crystal; space group; system; method; net spin moment [μB/atom]
ramsdellite manganese(IV) oxide; -; +3% biaxial strain parallel to (001), zero out-of-plane strain; PBE; 0.0
GdCoNi₄; Cmmm; uniaxially strained by +1.5% along [100], zero transverse strain; WC; 1.6
SrPbNd₄O₈; Amm2; (010) in-plane biaxial strain of +3%; PBE; 0.9
Fe2Ru2Ni; I4mm; -; PBEsol; 0.9
Co₃Fe; Pm-3m; -; LAK; 2.1
Na₂LaNdO₄; I-4m2; uniaxially strained by +3% along [110], zero transverse strain; PBEsol; 0.4
CoCl2; -; sheet, +1.2% biaxial strain in its plane; PBE; 1.0
Mo₃Fe₃Ga₂; R-3m; -; PW91; 0.4